First-principles data

r2SCAN meta-GGA gives HfSiS4 (C2/m) a ρ_calc of 3.87 g/cm³, an energy relative to competing phases of 65 meV/atom and a cohesive energy per atom of 5.02 eV/atom.
r2SCAN meta-GGA predicts that Y6In2HfN9 (P-31m, trigonal) has a magnetic moment per atom of 0.00 Bohr magnetons per atom.
r2SCAN meta-GGA gives FeCo2Pd3 (P4/mmm, tetragonal) a maximum atomic magnetic moment μ_max of 2.98 μ_B, a magnetization of 1.11 T, a magnitude of the spin polarization at the Fermi level of 57 % and an energy advantage of parallel spin alignment over the best alternative arrangement of 5 meV per magnetic atom.
r²SCAN+rVV10 gives Ba2CaB2N4 (C2/m, monoclinic) a cell volume per atom of 17.0 Å3/atom.
r2SCAN meta-GGA gives Ni17Rh2O20 (P-1, triclinic) a heat of formation of -1.10 eV/atom.
r2SCAN meta-GGA predicts that a (001)-oriented surface of RbBaTa2Nb3O9 (P4mm, tetragonal) has an energy of hydrogen adsorption with the regularized-restored SCAN (r²SCAN) functional of 0.08 eV, an energy of sulfur adsorption with the regularized-restored SCAN (r²SCAN) functional of -1.07 eV and a hydrogen adsorption energy minus sulfur adsorption energy with the r2SCAN meta-GGA functional of 1.15 eV.
r²SCAN+rVV10 predicts that GeOF2 (Pnma) has an energy relative to competing phases of 50 meV/atom.
HSE06 hybrid DFT gives Ca2CuO2Br (R-3m, rhombohedral) a theoretical bandgap of 4.20 eV.
HSE06 hybrid DFT predicts that kyanite (Al2SiO5) (P-1) has a magnetic moment per atom of 0.00 Bohr magnetons per atom.
r²SCAN+rVV10 gives B4AsP3 (I-42m, tetragonal) a heat of formation of -0.40 eV/atom.
r2SCAN meta-GGA predicts that the (01-15) surface of KZr2N2Se2 (R-3m) has a γ_surf of 0.57 J m⁻².
r2SCAN meta-GGA predicts that Ag3AuSiO4 (P-1, triclinic) has a heat of formation of -1.07 eV/atom.
r2SCAN meta-GGA gives Zr16N17 (P-3m1) a theoretical bandgap of 0.00 eV.
r²SCAN+rVV10 predicts that Lu2O2Se (lutetium oxyselenide) (P-3m1, trigonal) has a heat of formation of -3.40 eV/atom.
GGA-PBEsol predicts that Sn4SbTe2 (R-3m, rhombohedral) has a magnetic moment per atom of 0.00 Bohr magnetons per atom.
r²SCAN+rVV10 predicts that K2Sc4S5 (P-3m1) has a theoretical bandgap of 0.00 eV.